Simulation summary

[hybrid DFT (HSE06)] tetragonal (P42/nmc) Hf0.5Zr0.5O2 with Bi on 12.5% of the cation sites and compensating vacancies on 3.12% of the O sites, stress-free, one quasi-random Hf14Zr14Bi4O62 cell (remark: not checked against measurements; the tetragonal cell is distorted, and is tetragonal only on average): mean optical dielectric constant = 4.76
[r²SCAN+rVV10] Si-doped polar orthorhombic ZrO₂ (Pca2₁) with Si on 6.25% of cation sites, fully relaxed Zr₃₀Si₂O₆₄ supercell, one special quasi-random structure (remark: not checked against measurements): mean optical dielectric constant = 4.92
[DFT (PBEsol)] monoclinic (P21/c) ZrO2 with Ga on 12.5% of the cation sites and F on 6.25% of the anion sites, stress-free, one quasi-random Zr28Ga4O60F4 cell (remark: not checked against measurements): mean optical dielectric constant = 5.05
[hybrid DFT (HSE06)] monoclinic (P21/c) ZrO₂ with Al on 3.12% and Y on 3.12% of cation sites and compensating vacancies on 1.56% of O sites, fully relaxed Zr₃₀AlYO₆₃ supercell, one special quasi-random structure (remark: not checked against measurements): mean optical dielectric constant = 4.44
[DFT (LDA)] Y-Nb co-doped m-ZrO₂ (P21/c), 6.25 cat% Y and 6.25 cat% Nb, fully relaxed Zr₂₈Y₂Nb₂O₆₄ supercell, one special quasi-random structure (remark: not checked against measurements): mean optical dielectric constant = 5.35
[DFT (LDA)] titanium-doped ZrO₂, monoclinic P21/c polymorph, 12.5% cation-site doping, fully relaxed Zr₂₈Ti₄O₆₄ supercell, one special quasi-random structure (remark: not checked against measurements): mean optical dielectric constant = 5.56
[r²SCAN+rVV10] polar orthorhombic (Pca21) ZrO2 with La on 12.5% of the cation sites, Si on 6.25% of the cation sites and compensating vacancies on 3.12% of the O sites, stress-free, one quasi-random Zr26La4Si2O62 cell (remark: not checked against measurements; the polar phase is strongly distorted): mean optical dielectric constant = 4.76
[r²SCAN+rVV10] t-phase HfO₂ (space group P42/nmc) with 6.25 cation% Lu and 6.25 cation% Ta, fully relaxed Hf₂₈Lu₂Ta₂O₆₄ supercell, one special quasi-random structure (remark: not checked against measurements; the tetragonal cell is distorted, and is tetragonal only on average): mean optical dielectric constant = 4.76
[DFT (LDA)] monoclinic (P21/c) ZrO₂ with Y on 12.5% and Ti on 6.25% of cation sites and compensating vacancies on 3.12% of O sites, fully relaxed Zr₂₆Y₄Ti₂O₆₂ supercell, one special quasi-random structure (remark: not checked against measurements): mean optical dielectric constant = 5.19
[DFT (LDA)] Hf₀.₅Zr₀.₅O₂ in the tetragonal P42/nmc structure with Mg replacing 3.12% of the cations, charge-balanced by vacancies on 1.56% of the O sites, epitaxial constraint: polar phase (111), biaxial strain +1%, orientation of lowest energy for this phase, 1 SQS, Zr₁₆Hf₁₅MgO₆₃ (remark: not checked against measurements; the tetragonal cell is distorted, and is tetragonal only on average): mean optical dielectric constant = 5.28
[r²SCAN+rVV10] Ce-doped tetragonal HfO₂ (P42/nmc) with 18.8% of the cation sites substituted, fully relaxed Hf₂₆Ce₆O₆₄ supercell, one special quasi-random structure (remark: not checked against measurements; the tetragonal cell is distorted, and is tetragonal only on average): mean optical dielectric constant = 5.21
[r²SCAN+rVV10] HfO₂ in the tetragonal P42/nmc structure with Al replacing 6.25% of the cations, charge-balanced by vacancies on 1.56% of the O sites, epitaxial constraint: polar phase (111), biaxial strain +3%, orientation of lowest energy for this phase, 1 SQS, Hf₃₀Al₂O₆₃ (remark: not checked against measurements; the tetragonal cell is distorted, and is tetragonal only on average): mean optical dielectric constant = 4.56